| Crystal | Symmetry | Case | Method | Remark | Energy of substitution [eV] |
|---|---|---|---|---|---|
| ordered In1.5Al0.5NAs | Cm | Sn dopant on an In site (next to 1 N), 1 in every 12 substituted | DFT-PBEsol | - | 0.1 |
| Sc3VO7 | C2221 | Zr substituting for V, 1 in 4 | DFT-r2SCAN | - | -0.1 |
| Rb2ZrClBr5 | I4mm | Se dopant on a Cl site, 1 in every 4 substituted | PET-OMat-S (machine-learned potential) | doubtful: the cell's symmetry or starting geometry may have kept it from a lower structure | 2.8 |
| Ca2Mg3Ag | P63/mmc | Pb dopant on an Ag site, 1 in every 6 substituted | MACE-MPA-0 (machine-learned potential) | - | -0.4 |